First-principles data

According to HSE06, In on Sn's site next to Sb on Sn's site in rutile SnO2 in P42/mnm (charge +1, spin 1/2, about Cs symmetry, nucleus: Sn with 6 O at 2.04 to 2.12 Å, 4.88 Å from the atom with the most spin, mean of 2 alike) (remark: the isotropic part lacks core polarization) has a principal ¹¹⁹Sn hyperfine coupling constant of smallest magnitude of 11.3 MHz, a ¹¹⁹Sn hyperfine A-tensor eigenvalue with the second-largest absolute value of 13.2 MHz and an A(¹¹⁹Sn) principal value (largest in magnitude) of 13.3 MHz.